First-principles data

BN: monolayer hexagonal BN with 1 C and 1 O added, and 3 B removed, structure 38be5b / r2SCAN / energy from the start: -10.25 eV
Si: silicon with 1 C, 2 O and 2 H added, structure 321179 / PBEsol / energy from the start: -6.89 eV
defect configuration 428306 of polar orthorhombic HfO₂, formed by introducing 2 silicon and 2 hydrogen atoms and removing 2 hafnium / PBEsol / energy from the start: -2.37 eV
SiC: 4H-SiC with 3 C added, in charge state +1, structure 8c1f50 / PBEsol / energy from the start: -5.03 eV
SiO2: α-quartz with 1 B added, and 1 O and 1 Si removed, in charge state −1, structure 019293 / PBEsol / energy from the start: -4.18 eV